First-principles data

CH3CH2OH* → CH3CHOH* + H* on acac-precovered Rh(111) (1.9 acac/nm²), 1.57 nm² cell, acac: acetylacetonate
functional: rev-vdW-DF2
C-H distance in the transition state (breaking bond): 1.51 Å
magnitude of the transition state's imaginary frequency (rigid slab): 903 cm-1
net Bader charge on the adsorbate in the transition state: 0.05 e
zero-point correction to the forward barrier: -0.18 eV

a-GeSe2, reaction Se-Se + HCl → Se-Cl + H-Se of one molecule with one Se-Se bond, 3-bond average, typical sites
functional: rev-vdW-DF2 on r²SCAN+rVV10 geometries
remark: barely checked against measurements; a learned potential made the glass; probably about 0.2 eV too low, to judge by coupled cluster on molecules; many such bonds gave no path; at some sites the attacked bond doesn't fully break; at some sites the gap nearly closes, so one determinant may be unreliable
transition-state energy (relative to the free gas and the empty glass): 1.19 eV
activation barrier (from the molecule's lowest state beside the bond): 1.59 eV

near-interface V_Ga at SiO2/GaN(1-100), distance into GaN from interface 2: 0.6 Å, first coordination shell of 3 N and 1 O
functional: hybrid DFT (HSE06)
remark: one site in one model
net spin moment (charge state -1): 0.00 μB
shortest distance across the vacancy, N-N (charge state -1): 1.47 Å

reaction RuCp2(g) + 15/4 Al(CH3)3(g) → RuAl(s) + 11/4 AlCp(g) + 15/2 CH4(g)
functional: rev-vdW-DF2
remark: this method missed its lab check, putting depositions too far uphill
electronic reaction energy: -2.25 eV
reaction free energy with each gas at 1 bar (200 °C): -4.55 eV
reaction free energy with each gas at 1 bar (300 °C): -5.02 eV
reaction free energy with each gas at 1 bar (400 °C): -5.48 eV

4H-silicon carbide, (Mg_{Si} + F_{i}) complex, lowest-energy configuration for each charge state
functional: hybrid DFT (HSE06)
remark: it may have changed its form; not checked against measurements
transition level above the valence band top at -2% biaxial strain in the (001) plane (0/-1): 1.083 eV

clean Si0.5Ge0.5(100)-p(2×2) with asymmetric dimers after uptake of 13.1 H/nm², surface unit cell of 1.23 nm²
functional: r²SCAN+rVV10
remark: a rebuilt layer, which a real surface needn't reach; one random arrangement of the alloy
mean Bader charge before the modification (surface Ge bonded to 1 H of the added atoms): 0.00 e
mean Bader charge after the modification (surface Ge bonded to 1 H of the added atoms): 0.04 e
mean length of the intact back bonds to Ge, Si before the modification (surface Ge bonded to 1 H of the added atoms): 2.477 Å
mean length of the intact back bonds to Ge, Si after the modification (surface Ge bonded to 1 H of the added atoms): 2.404 Å

amorphous In-Ga-Zn-O (In:Ga:Zn = 3:1:1), In atom (with a share of the trapped electrons; neighbours O at 2.12, 2.16, 2.18 and 2.44 Å; nearest metal Ga at 2.70 Å; 1.44 Å from the defect) at an O vacancy with one H 2.9 Å away (charge -1; as H on metal; the missing O was bonded to 2 In, 1 Ga and 1 Zn; the metals nearest to the vacant site are In at 1.4 Å, Ga at 1.7 Å, In at 2.5 Å, Zn at 2.5 Å and In at 3.6 Å)
functional: LAK ΔSCF on r²SCAN geometries
remark: not checked against measurements; a learned potential made the glass; metals trap two of the electrons, and in HSE06 such forms are almost never as stable as charge +1; without the cell's charged background, about 0.2 eV higher per unit of positive charge
core-level In 3d binding-energy shift (relative to its element's mean in the defect-free film): -0.23 eV

single arsenic vacancy near the interface of fully strained Al0.25Ga0.75As on (001)-oriented GaAs, 6.4 Å deep in GaAs, measured from interface 1, 4-fold coordinated by Ga
functional: hybrid DFT (HSE06)
remark: one site in one model; this method missed its lab check
isotropic Ga-69 hyperfine coupling of the atom with the most spin (charge state +2): 212.5 MHz

near-interface H interstitial at HfO2 on GaAs(110), 0.0 Å into the GaAs from interface 2, the lower (110) face of GaAs against HfO2, bonded to 1 H at charge +1, bonded to 1 Hf at charge -1
functional: TASK
remark: one site in one model; a metastable level in HSE06; the defect moves or rebonds away from this site; the same calculation in HSE06 missed its lab check
transition level above valence band of GaAs (+1/0): 1.26 eV
transition level above valence band of GaAs (0/-1): 0.34 eV

bixbyite In2O3 (space group Ia-3), Zr on In's site next to interstitial O, charge -1, on the In site with 6 O at 2.13 to 2.23 Å, atom: O with 1 Zr at 2.02 Å, 3 In at 2.14 to 2.40 Å and 4 O at 2.47 to 2.59 Å, part of the defect
functional: r²SCAN ΔSCF
remark: such values missed their lab check
core-level O 1s binding-energy shift (relative to the perfect crystal): -1.45 eV
initial-state part of the O 1s shift (relative to the perfect crystal): -1.57 eV
final-state (screening) part of the O 1s shift (relative to the perfect crystal): 0.12 eV

amorphous In-Ga-Zn-O (In:Ga:Zn = 2:1:1), O atom (bonded to 2 In and 1 Ga; 3.60 Å from the defect) at an O vacancy holding one H (charge -1; as H on metal; the missing O was bonded to 1 In, 1 Ga and 1 Zn; nearest metals Ga at 1.5 Å, In at 1.8 Å, Zn at 2.1 Å, In at 3.6 Å and In at 3.6 Å)
functional: HSE06 on r²SCAN geometries
remark: such values missed their lab check; a learned potential made the glass; it may ionize in a larger cell; metals trap two of the electrons, and in HSE06 such forms are almost never as stable as charge +1
quadrupole coupling C_Q of ¹⁷O: 5.23 MHz

2×1-reconstructed Si(100) slab with both atoms of every dimer singly Br-terminated, surface Si atom (bonded to 3 Si, and to C of the adsorbate; 2.0 Å below the adsorbate-free surface's top heavy atom) beside reacted GaMe3 (split into C2H6BrGa (with Br from the slab, with no bond to the surface) and CH3 (on Si)), 0.85 nm⁻² coverage
functional: HSE06 ΔSCF on r²SCAN+rVV10 geometries
remark: its lab check passed, but had no case like this; other products may be lower
core-level Si 2p3/2 binding energy (from the vacuum level of the adsorbate-free surface, calibrated to one measured line): 104.98 eV
core-level Si 2p3/2 binding-energy shift (relative to the substrate's own line): 0.17 eV